Computed values

compound  symmetry  system  method  remark  result
Ni₉Pt₂Mn  -  thin film exposing the (0001) face, ~12 Å slab cut parallel to the {111} planes of the cubic parent structure  hybrid DFT (HSE06)  -  computed energy gap 0.00 eV
ReMoTaSe₆  -  Br_Se (next to 1 Mo and 2 Re) in a sheet, substitution level 1/18  DFT (PBEsol)  doubtful  electron affinity χ 3.99 eV
Mo₅V₃N₈  P-3m1  Cl_N (next to 3 Mo and 3 V), substitution level 1/16  DFT (LDA)  -  D(E) averaged from about 0.4 eV below to about 0.4 eV above E_F 0.456 states/eV per atom
SnLi₂F₆  P321  -  r2SCAN+D3(BJ)  -  average electron effective mass 0.77 mₑ
Cs2TcBr6  -  (110) film, about 11 Å thick (on the ordered crystal's own axes), with Cl for the outermost Br  hybrid DFT (HSE06)  doubtful: the run may have ended in a false, metastable or unconverged electronic or spin state  computed energy gap 0.00 eV
D03-ordered AlFe₃  -  Cd_Fe (next to 8 Fe), substitution level 1/24  DFT (r2SCAN)  doubtful  total magnetic moment per cell 57.04 μ_B
Sn₅Ag₃Ba₂  C222  La_Ba, substitution level 1/6  DFT (PBEsol)  -  substitutional energy 0.51 eV
In₂BAs₃  P3m1  Fe_In (site 4 of 4), substitution level 1/16  DFT (r2SCAN)  -  cell parameter a 3.990 Å; c lattice constant 20.09 Å; mean distance between the dopant and its 4 nearest neighbours 2.358 Å; change in average atomic volume -1.879 %
Co₂Ti₅  C2/c  Co_Ti⁰ (13-fold site), 28-site supercell, μ_Co at the Co-rich limit  DFT (LDA)  doubtful: it includes the strain energy of another functional's geometry  E_form 0.47 eV
Ni₃CoGe₂Si₂  Amm2  V_Si⁰ (10-fold site), 32-atom supercell  r2SCAN+SOC  -  D(E) averaged from about 0.4 eV below to about 0.4 eV above E_F 0.438 states/eV per atom
Ta₃Ti₅C₄  Cm  B_C (next to 2 Ta and 4 Ti), substitution level 1/8  hybrid DFT (HSE06)  doubtful: it includes the strain energy of another functional's geometry  substitutional energy 0.91 eV
Ir₃Ru₇  P-6m2  -  PET-MAD-S 1.6 (machine-learned potential)  -  bulk elastic modulus 265 GPa